First-principles data

Q: What does harmonic transition-state theory on optB88-vdW//rev-vdW-DF2 give for the reaction Si3H8* → SiH3SiH2SiH2* + H* on Co/Si-terminated CoSi(100) precovered with 3.4 CO per nm² (1.17 nm² cell) (remark: the same calculation in rev-vdW-DF2 missed its lab check on clean surfaces' barriers; an adsorbate has partly split)?
A: The 300 °C reverse rate constant per site at unit coverages, log10(k/s⁻¹) is 8.0.